Crystal, System, Theory, Remark, Net Ir growth per cycle (400 °C) [atoms/nm²]
"thermal atomic layer deposition of Ir on Ir(111) using Ir(CH2CHCH2)(CO)3, O2 and H2, pulsed in that order", "doses: 10 Pa for 2 s then 100 Pa for 10 s then 100 Pa for 10 s, with 5 s purges", a mean-field microkinetic model on optB88-vdW//rev-vdW-DF2 (worse than guessing on published processes), "this model missed its lab check; the model has no sink for the precursor's carbon, so any that stays limits growth; unlimited, CVD-like growth from an endless supply of gas, with solid C favoured; the outcome rests on a by-product's vapour pressure, which is very unsure", 1400